Calculated properties

We ran r²SCAN on Ca11Si2N10 [Cm] (treated as non-magnetic) and found that its volume is 17.6 Å³ per atom.

We ran TASK on SrSc2O4 [Pnma] and found that its calculated excess of the least direct gap over the band gap in TASK is 0.00 eV.

When Cu6Zn6Al [I4/mmm] is calculated with r²SCAN, the shear modulus is 39 GPa and the Young's modulus is 105 GPa.

When the (100) surface of Fe2CoNi [P2/m] is calculated with r²SCAN, the surface energy is 2.36 J/m².

We ran r²SCAN with the coupling to phonons on LiAl3 [R-3m] (spin-orbit: if heavy) and found that its Sommerfeld coefficient γ in r2SCAN, with any correction for spin-orbit coupling is 5.23 mJ/(mol K²).

When NiGa [P6/mmm] is calculated with r²SCAN, the shear modulus is 82 GPa and the Young's modulus is 207 GPa.

When the (11-21) face of LiGa2 [P6_222] is calculated with r²SCAN, the surface energy is 0.45 J/m².

When Fe2Al [I4/mmm] is calculated with r²SCAN, the magnetic moment is 1.63 μB per atom.